Computed values

Crystal, Symmetry, Theory, Result
La2AlCrO6, C2/m, r²SCAN+U, ⟨μ_spin(Cr)⟩ including induced moments 3 μ_B
AlC2Nb4Sn, "P-6m2, No. 187", DFT (r2SCAN), wavelength of the dip in R(λ) 570 nm; reflectance at the dip 45 %